DFT results

r2SCAN meta-GGA gives CaAl2SiO6 [Cc] a stiffness matrix element C46 of 11.8 GPa.

r2SCAN meta-GGA gives SbO(AsO4) [P212121] a stiffness matrix element C44 of 57.0 GPa, a stiffness matrix element C55 of 67.2 GPa and a stiffness matrix element C66 of 68.8 GPa.

r2SCAN+rVV10 and r2SCAN gives Tl2ZnI4 [P21] a stiffness matrix element C11 of 24.6 GPa, a stiffness matrix element C12 of 10.3 GPa, a stiffness matrix element C13 of 12.4 GPa, a stiffness matrix element C22 of 24.5 GPa, a stiffness matrix element C23 of 10.6 GPa and a stiffness matrix element C33 of 23.6 GPa.

r2SCAN+rVV10 and r2SCAN predicts that Cs3SbO3 [P213] has a stiffness matrix element C11 of 28.3 GPa, a stiffness matrix element C12 of 19.8 GPa and a stiffness matrix element C44 of 12.5 GPa.

r2SCAN meta-GGA predicts that TiP2S6 [Fdd2] has a stiffness matrix element C44 of 13.9 GPa, a stiffness matrix element C55 of 1.7 GPa and a stiffness matrix element C66 of 10.2 GPa.

r2SCAN meta-GGA gives PtGeS [Pca21] a stiffness matrix element C11 of 301 GPa, a stiffness matrix element C12 of 72.6 GPa, a stiffness matrix element C13 of 71.2 GPa, a stiffness matrix element C22 of 300 GPa, a stiffness matrix element C23 of 66.9 GPa and a stiffness matrix element C33 of 307 GPa.

r2SCAN meta-GGA predicts that SrCaTi2Ge2O10 [P21] has a stiffness matrix element C44 of 32.0 GPa, a stiffness matrix element C55 of 77.9 GPa, a stiffness matrix element C66 of 55.0 GPa, a stiffness matrix element C15 of 48.2 GPa, a stiffness matrix element C25 of 11.5 GPa and a stiffness matrix element C35 of 5.2 GPa.

r2SCAN+U and HSE06 gives sillenite Bi12CoO20 a stiffness matrix element C11 of 127 GPa, a stiffness matrix element C12 of 29.6 GPa and a stiffness matrix element C44 of 23.6 GPa.